* SiTiZn$_2$ (P4/mmm, tetragonal), biaxial ε$_∥$ = +1%, (001) plane: HSE06 volume 14.4 Å³ per atom